First-principles data

Within HSE06-D3(BJ) on r2SCAN+rVV10 geometries, an antiparallel bilayer of PtSe2 sliding from AbC AcB to AbC BaC stacking (at -4% biaxial strain, sites lettered from the bottom, anions in capitals) (remark: not checked against measurements) is found to have a change in the electrostatic potential step (top vacuum minus bottom vacuum) of -131.2 mV and a switchable P_2D (half the absolute change in vertical dipole per area) of 0.581 pC/m.
2L-HfS2 (antiparallel, AbC AcB → AbC BaC sliding) (under a vertical pressure of 8 GPa, sites lettered from the bottom, anions in capitals) was studied in HSE06-D3(BJ) on r2SCAN+rVV10 geometries (remark: not checked against measurements), where its change in the electrostatic potential step (top vacuum minus bottom vacuum) equals 20.6 mV and its switchable P_2D (half the absolute change in vertical dipole per area) equals 0.091 pC/m.